Simulation summary

r2SCAN+rVV10 run on P21/c monoclinic phase of HfO₂ with Si dopants on 3.12% of cation sites and Ce co-dopants on 3.12%, σ = 0, single SQS configuration, Hf₃₀SiCeO₆₄ (remark: not checked against measurements) finished: mean optical permittivity = 4.59